Calculated properties

[r²SCAN-D4/SMD//B3LYP-D4 with no outer waters] binding of neutral C4H6O6 to [RuO(OH)4] in water yielding [RuO2(C4H4O6)(H2O)] and 2 H2O, ligand, in any protonation state: L-tartrate (remark: not checked against measurements, and ωB97M-V/SMD's mean absolute error on binding constants is 9.3 log units): log10 equilibrium constant (25 °C) = 0.6
[HSE06-D3(BJ)//r²SCAN+rVV10] hydroxylated monoclinic HfO2(-111) surface bearing 2.3 terminal OH and 2.3 bridging OH per nm², reaction O-H* + GeCl4 → O-GeCl3* + HCl (first ligand exchange), 1.31 nm² cell (remark: not checked against measurements): E_ads before reaction (negative = bound) = -1.62 eV, energy of the separated products relative to the separated reactants for the best site identified = -1.01 eV
[rev-vdW-DF2] fully passivated Ge(100)-2×1 with one OH on each dimer atom along one side of the row and one H on each along the other, band of the Hf-N stretch of N bonded to two C and Hf (mixed with the rock of CH3 bonded to C; the highest in wavenumber of 3 such; one mode per cell) at the reacting site after the step O-H* + Hf(NEtMe)4 → O-Hf(NEtMe)3* + HNEtMe, 1.3 nm² cell (remark: the product may have lower forms): avg. bond length (stretching bonds) = 2.022 angstrom
[r2SCAN meta-GGA] orthorhombic TiSi2 (titanium silicide) (Cmcm), isolated [001] wire in vacuum, 0.95 nm in diameter,, 18 atoms per repeat, as Ti6Si12 (remark: magnetic here, unlike the bulk, perhaps spuriously; its moments gain little, and may vanish with more k-points): maximum atomic magnetic moment = 0.12 μB, minimum atomic magnetic moment m_min (negative when opposite to the largest moment) = -0.12 μB, net total of the atom-resolved magnetic moments (18-atom cell) = 0.00 μB
[TASK on r²SCAN+rVV10 geometries] zero-bias junction of w-Al0.67Sc0.33N(0001) with Ti-terminated TiN(111) on both sides, 8 cation planes thick, ordered alloy with zigzag chains of the rarer cation, rock-salt TiN strained to fit the film, abrupt single-domain model, with Ta in place of the metal of the electrode's first plane at its top interface (remark: not checked against measurements; the electrode is strained by up to 5.6%; an electrode reconstructed; such voltages were far off in lab checks, mostly with the wrong sign): built-in potential at zero displacement field (top minus bottom electron barrier) = -0.05 V
[HSE06 on r²SCAN+rVV10 geometries] antipolar Pbca polymorph of Hf0.5Zr0.5O2 containing 3.12% yttrium in its cation sublattice and 1.56% fluorine in its anion sublattice, stress-free, one quasi-random Zr16Hf15YO63F cell (remark: not checked against measurements): theoretical bandgap (counting any defect levels) = 5.67 eV
[a mean-field microkinetic model on RPBE//rev-vdW-DF2 (worse than guessing on published processes)] Ni growth on Ni(111) by thermal ALD, half-cycle A: NiCl2, half-cycle B: SiH4, doses: 10 Pa for 2 s then 100 Pa for 10 s, with 5 s purges (remark: this model missed its lab check; growth may be false or begin too cold, as the functionals may put it too far downhill; some by-products' volatility is assumed; self-limited growth, with solid Ni3Si favoured): net Ni growth per cycle at 200 °C = 21 atoms/nm²
[PBEsol on HSE06 geometries] wurtzite GaN (P63mc), pair made of a Fe substitutional on Ga and a native N interstitial (Fe_Ga–N_i), charge +1, spin 5/2, about C1 symmetry (remark: a state with opposed spins is lower; not HSE06's ground state): net spin magnetization summed over all Fe sites = 3.23 electrons, net spin magnetization summed over all Ga sites = 0.21 electrons, net spin magnetization summed over all N sites = 1.55 electrons
[HSE06 on r²SCAN geometries] a-Ga-Zn-O (cation ratio Ga:Zn = 2:1), O atom (bonded to 2 Ga and 1 Zn; 3.44 Å from the defect) at interstitial H (charge +1; as a hydroxyl; nearest metals Ga at 2.3 Å, Ga at 2.6 Å, Ga at 2.7 Å, Ga at 3.1 Å and Ga at 3.3 Å) (remark: such values missed their lab check; a learned potential made the glass; includes a lasting rearrangement of the glass): ¹⁷O NMR quadrupolar coupling parameter C_Q = 6.85 MHz
[DFT (PBEsol)] amorphous InGaZnO4 with 6.9 OH/nm², band of the bend of OH bonded to In and Zn (the higher in wavenumber of 2 such; one mode per cell) at the reacting site after the step O-H* + O-SiH2(NEt2)* → (O)2SiH2* + HNEt2 (earlier: SiH2(NEt2)2 binds at O-H and loses NEt2 as HNEt2), 1.2 nm² cell (remark: such values missed their lab check in r2SCAN+rVV10; one small patch, and a learned potential made the glass; the product may have lower forms): harmonic frequency = 868 1/cm
[DD-PBE0 on HSE06 geometries] A-La2O3, pair made of a Zr substitutional on La and an O vacancy (Zr_La–V_O), charge 0, spin 1/2, on the O site with 4 La at a mean 2.39 Å, about Cs symmetry (remark: this charge is never the stable one): net spin magnetization summed over all La sites = 0.50 electrons, net spin magnetization summed over all O sites = 0.38 electrons, net spin magnetization summed over all Zr sites = 0.12 electrons
[RPBE on r²SCAN geometries] MoSi2 (I4/mmm), Os migration by the vacancy mechanism, on Mo's site, paired with a vacancy of Mo (remark: the same calculation in r2SCAN missed its lab check; may not be converged with the cell's size; an upper bound): activation energy of diffusion at a fixed vacancy concentration = 5.62 eV
[r²SCAN+rVV10] adsorbate-free Ru(0001), band of the Ru-C stretch of CH bonded to two C and Ru (mixed with the skeletal bend at CH bonded to two C and Ru; one mode per cell) at the reacting site after the step C5H5* → C5H4* + H* (earlier: Cp is adsorbed alone), 1.0 nm² cell (remark: not checked against measurements; the product may have lower forms): IR intensity per cell from the dynamic dipole normal to the surface = 0.0 km/mol
[ωB97M-V/SMD//B3LYP-D4] reaction in water in which H2O2, acting with NH3, oxidizes the Si–Ge bond of Si(GeH3)3-GeH3 (a molecular model of SiGe), 3 further explicit waters, etchant at 1 mol/L, its parts already together, multistep oxidation (remark: this method missed its lab check; ωB97M-V's barriers for Ge and SiGe are far above those from measured etch rates): ΔG‡ component at 25 °C from the electronic energy in vacuum = 43.2 kJ/mol, implicit solvation contribution to the free energy barrier at 25 °C = -3.1 kJ/mol, vibrational zero-point term in the activation Gibbs energy at T = 25 °C = 1.9 kJ/mol, finite-temperature enthalpy correction to the Gibbs free energy barrier (without ZPVE) at 25 °C = 1.5 kJ/mol, −TΔS contribution to ΔG‡ at 25 °C = 55.8 kJ/mol
[transition-state theory on ωB97M-V//r²SCAN+rVV10] α-cristobalite SiO2(101) with 4.9 Q3 silanols (single Si-OH) per nm², reaction O-Ni(C5H5)* + HCOOH → O-Ni(O2CH)* + CpH (co-reactant's ligand exchange; following O-H* + NiCp2 → O-Ni(C5H5)* + CpH; the grafted Ni is bonded to one O of the surface), 1.63 nm² cell (remark: r2SCAN+rVV10 missed its lab check on barriers; a barrierless path may exist; a higher saddle may lie on the way; a spin crossing wasn't calculated; the products lie above the transition state): common logarithm of the rate constant in s⁻¹ for the adsorbed reactant to cross the barrier at 300 °C = 0.4, common logarithm of the rate constant in s⁻¹ for the adsorbed reactant to cross the barrier at 400 °C = 2.1
[RPBE] tetragonal BaTiO3 (barium titanium oxide) (P4mm), tetragonal perovskite structure, in shear on (011) along [100], other stresses relaxed (remark: in r2SCAN the structure is unstable, or nearly so, even before it's strained; the structure may change to another form before the highest stress): Cauchy shear stress at 1.92% shear strain = 0.61 GPa, Cauchy shear stress at 2.4% shear strain = 0.98 GPa, Cauchy shear stress at 3.5% shear strain = 1.84 GPa, Cauchy shear stress at 4.4% shear strain = 2.44 GPa, Cauchy shear stress at 5.2% shear strain = 3.11 GPa, Cauchy shear stress at 7% shear strain = 4.36 GPa
[HSE06 hybrid DFT] vacant Si site near the boundary between SiO2 and a Si(111) substrate, 3.8 Å into the Si from interface 2, at a site bonded to 4 Si (remark: one site in one model; the defect moves or rebonds away from this site): total spin moment in charge state +2 = 0.00 μB, minimum silicon–silicon separation across the vacancy in the +2 charge state = 2.36 angstrom
[rev-vdW-DF2] SiH3SiH2SiH2 adsorbate on delta-Ni2Si(100) indexed with b < a < c, Ni termination, precovered with Si at 13.4 nm⁻², 1.05 nm² cell (remark: this method missed its lab check on clean surfaces; the surface itself rearranges): formation energy w.r.t. SiH4(g) + H2(g) = -1.13 eV
[RPBE//r²SCAN+rVV10] Si(111):F (one F atop each top-layer Si atom) at an added F coverage of 3.5 per nm², reaction 1/2 F2(g) → F(surface), 1.15 nm² cell (remark: r2SCAN+rVV10 missed its lab check on metals; a rebuilt layer, which a real surface needn't reach): mean energy of reaction for building up this coverage from zero = -3.38 eV, mean reaction energy between 1.7 nm⁻² and this coverage = -3.92 eV
[RPBE on r²SCAN geometries] VN (P-6m2), Au migration by the vacancy mechanism, on N's site, paired with a vacancy of N, rich limits set by the pure elements or spontaneous vacancies, ignoring other compounds (remark: the same calculation in r2SCAN missed its lab check; an upper bound; diffusion in real samples may be far faster): activation energy of diffusion with equilibrium vacancies, V-rich = 3.28 eV, activation energy of diffusion with equilibrium vacancies, N-rich = 5.22 eV
[r2SCAN meta-GGA] a-In-Zn-O (cation ratio In:Zn = 2:1), O atom (bonded to 2 In and 2 Zn; 3.20 Å from the defect) at an O vacancy (charge 0; the missing O was bonded to 4 In; nearest metals In at 1.7 Å, In at 2.4 Å, In at 2.5 Å, In at 2.8 Å and Zn at 3.7 Å) (remark: such values missed their lab check; a learned potential made the glass; includes a lasting rearrangement of the glass; the sign means little, as η is near 1): ¹⁷O NMR quadrupolar coupling parameter C_Q = -1.23 MHz, EFG tensor asymmetry = 0.96
[r2SCAN meta-GGA] vanadium aluminum carbide (P63/mmc), manganese-for-carbon substitution: Mn magnetic moment = 0 μB, relaxation volume = 12.8 Å^3, shortest Mn-V interatomic distance = 2.05 angstrom
[PBEsol on HSE06 geometries] ZB GaAs, pair made of a N substitutional on As and a Se substitutional on As (N_As–Se_As), charge 0, spin 1/2, about Cs symmetry, nucleus: Ga with 1 N at 2.04 Å, 2 As at 2.50 Å and 1 Se at 2.70 Å, with the most spin (remark: this charge is never the stable one; the cell is far too small for this state): Voronoi spin population of the atom = 0.064 electrons
[HSE06 hybrid DFT] O vacancy with added F near the interface of HfO2/SiO2 on Si(001), 0.1 Å into the amorphous SiO2 from interface 1, the upper (001) face of Si against SiO2 (remark: one site in one model; not checked against measurements): ΔE_rxn for passivation (ref. molecular F2, EF at Si midgap, neg. = exothermic) = -3.30 eV, reaction energy for passivation by HF with release of 1/2 H2 (EF at Si mid-gap, negative = exothermic) = -0.39 eV
[harmonic transition-state theory on optB88-vdW//rev-vdW-DF2] reaction Al(CH3)(Cp)* → Al(CH3)* + (Cp)* on Al/Cu-terminated η2-CuAl(001) (axes b < c < a) (remark: the same calculation in rev-vdW-DF2 missed its lab check on barriers; the saddle has no imaginary mode on a rigid slab): lg(k_fwd/s⁻¹) at 200 °C = 12.1, lg(k_fwd/s⁻¹) at 300 °C = 12.3, lg(k_fwd/s⁻¹) at 400 °C = 12.4, 300 °C reverse rate constant per site at unit coverages, log10(k/s⁻¹) = 8.0
[r2SCAN meta-GGA] calcium solute at the Σ5 (210)[001] coincidence-site-lattice symmetric tilt boundary in bcc molybdenum, substituting for Mo on the boundary plane, one solute atom per 0.89 nm² (remark: this method missed its lab check): segregation energy relative to a substitutional site in bulk Mo (negative = favorable segregation) = -0.56 eV
[optB88-vdW//rev-vdW-DF2] reaction Al(CH3)2Cl* → Al(CH3)2* + Cl* on Al-terminated θ-CuAl2(001) precovered with 8.2 Cl per nm², 1.46 nm² cell (remark: the same calculation in rev-vdW-DF2 missed its lab check on clean surfaces' barriers; the surface itself rearranges; the layer rearranges into a higher form than its reference, and a lower one may exist; only an estimate, as no saddle converged; it binds differently on the clean surface): transition-state energy relative to that on the clean surface, both referenced to the gas phase = 1.85 eV
[TASK] Sb on Si's site near the interface of SiO2 on Si0.75Ge0.25(001) strained to Si, 1.7 Å into the amorphous SiO2 from interface 1, at a site bonded to 4 O (remark: one site in one model; includes a wider rearrangement of the stack; the same calculation in HSE06 missed its lab check): 0/-1 CTL relative to the Si0.75Ge0.25 VBM = 0.33 eV
[r2SCAN meta-GGA] tetragonal WSi2 (tungsten silicide) (I4/mmm), Ge dissolved, rich limits set by the pure elements or spontaneous vacancies, ignoring other compounds (remark: this method missed its lab check; may not be converged with the cell's size; this route is in doubt): equilibrium Ea for Si-vacancy-assisted diffusion from the ground-state site, W-rich = 2.15 eV, activation energy for Si-vacancy-mediated diffusion at equilibrium under Si-rich conditions, referenced to the most stable site = 2.61 eV
[DD-r²SCAN] C (Fd-3m), Zr on C's site, net spin 0 μB at charge 0 and 1 μB at charge -1: (0/1-) acceptor level above the valence band = 4.97 eV, (0/1-) acceptor level below the conduction band = 0.61 eV
[HSE06 ΔSCF on r²SCAN+rVV10 geometries] (111)-oriented bixbyite In2O3 with a bare surface, O atom (bonded to Mo) of intact adsorbed MoO2Cl2, coverage 0.56 per nm² (remark: its lab check passed, but had no case like this; at best metastable, as a reacted form is lower; less sure, as electrons probably drifted into a level that the hole pulls down): O 1s core-level binding energy (CLBE, from the surface's pre-adsorption vacuum level, aligned to one measured peak) = 536.73 eV, O 1s CLS relative to the substrate component = 1.82 eV
[r2SCAN meta-GGA] diffusion of In along the Ir(111)–α-quartz SiO2(0001) coincidence boundary, SiO2 being O-terminated, matched at 13:4 surface cells, rotated by 13.9°, SiO2 strained by -0.4% and -0.4% (remark: this method missed its lab check; an idealized interface): excess energy of In on a substitutional site over the most favorable In configuration there = 0.01 eV, E(In_Ir + V_Ir pair) − E(most stable In state there) = 0.11 eV